Calculated properties

initially clean monoclinic HfO2(-111) with 5.3 HCl per nm² adsorbed, 1.31 nm² slab cell by r2SCAN+rVV10 (remark: a rebuilt layer, which a real surface needn't reach) => initial-state mean Bader charge of the surface hafnium atoms that go on to bond 1 added Cl 2.69 e, avg. Bader partial charge, surface Hf carrying 1 added Cl, after modification 2.69 e, d_bb(Hf–O), mean over intact back bonds, before modification, surface Hf bonded to 1 added Cl 2.154 Å, final mean length of surviving Hf–O back bonds at surface Hf coordinated by 1 added Cl 2.131 Å